Computed values

a (110) superlattice of rock-salt MgO and BeO, 4 and 2 cation planes in turn, stress-free by r2SCAN+rVV10 (remark: not checked against measurements) → energy relative to 0.667 rock-salt MgO + 0.333 wurtzite BeO 190.9 meV per formula unit